Compound, System, Theory, Remark, Transition level above valence band of amorphous Al2O3 (+1/0) [eV], Transition level below conduction band of amorphous Al2O3 (+1/0) [eV]
In vacancy close to the interface between Al₂O₃ and the cation-terminated (001) surface of In₀.₅Ga₀.₅As, "Al₂O₃ on the lower cation-terminated (001) side of In₀.₅Ga₀.₅As, interface 2, site 0.3 Å into the In₀.₅Ga₀.₅As with a coordination shell of 2 As and 3 O", HSE06 hybrid DFT, one site in one model; one charge is only metastable; the defect moves or rebonds away from this site; includes a wider rearrangement of the stack; not converged with the cell's size; this method missed its lab check, 2.75, 2.69